cubic gallium arsenide (GaAs) (Fm-3m, #225), fixed InAs cell by GFN1-xTB (tight binding) → longitudinal wave velocity of the polycrystalline aggregate 3.995 km s⁻¹, polycrystalline transverse sound velocity 1.852 km s⁻¹, θD from the mean sound velocity 230.7 K; vs measured: unstrained GaAs (F-43m): longitudinal speed of sound = 5.15 km/s (acoustic velocity for backward Brillouin scattering), transverse speed of sound = 3.35 km/s (single crystal, 300 K, piezoelectrically active shear mode); unstrained GaAs (zincblende, F-43m): Debye temperature = 344 K (300 K)
cubic HfPbBa2O6 (Fm-3m, #225) by MACE-MPA-0 (machine-learned potential) → longitudinal wave velocity of the polycrystalline aggregate 5.380 km s⁻¹, polycrystalline transverse sound velocity 3.003 km s⁻¹, θD from the mean sound velocity 398.6 K
silicon (Si) by GFN1-xTB (tight binding) → longitudinal wave velocity of the polycrystalline aggregate 8.319 km s⁻¹, polycrystalline transverse sound velocity 4.712 km s⁻¹, θD from the mean sound velocity 556.9 K; vs measured: longitudinal speed of sound = 9 km/s (anisotropic), transverse speed of sound = 5.35 km/s (298 K, isotropic average from elastic moduli), Debye temperature = 650 K (diamond)
cubic ZnCa3O4 (Pm-3m, #221) by rigid-ion Morse (force field) → longitudinal wave velocity of the polycrystalline aggregate 7.361 km s⁻¹, polycrystalline transverse sound velocity 4.178 km s⁻¹, θD from the mean sound velocity 591.1 K
cubic InAgCs2F6 (Fm-3m, #225), fixed Cs2NaInF6 cell by MACE-MPA-0 (machine-learned potential) → longitudinal wave velocity of the polycrystalline aggregate 3.759 km s⁻¹, polycrystalline transverse sound velocity 1.701 km s⁻¹, θD from the mean sound velocity 215.6 K
cubic TiYO3 (Pm-3m, #221) by PET-OMat-S (machine-learned potential) → longitudinal wave velocity of the polycrystalline aggregate 6.788 km s⁻¹, polycrystalline transverse sound velocity 2.948 km s⁻¹, θD from the mean sound velocity 435.2 K
cubic scandium arsenide (ScAs) (Fm-3m, #225), fixed ScP cell by PET-OMAD-S (machine-learned potential) → longitudinal wave velocity of the polycrystalline aggregate 6.129 km s⁻¹, polycrystalline transverse sound velocity 3.317 km s⁻¹, θD from the mean sound velocity 420.2 K
rock-salt InN (Fm-3m) by PBE → longitudinal wave velocity of the polycrystalline aggregate 5.907 km s⁻¹, polycrystalline transverse sound velocity 3.407 km s⁻¹, θD from the mean sound velocity 478.4 K; vs measured: InN (P63mc): Debye temperature = 660 K (298 K)